CuInO2 in P4mm, no. 99 by r2SCAN+rVV10 -> near-Fermi-level density of states (DOS, window half-width ≈ 0.2 eV) 0.356 states/eV per atom